| Formula | Symmetry | Method | Energy of formation [eV per atom] |
|---|---|---|---|
| ZrHf2Ta2N5 | Imm2 | DFT-PBE | -1.35 |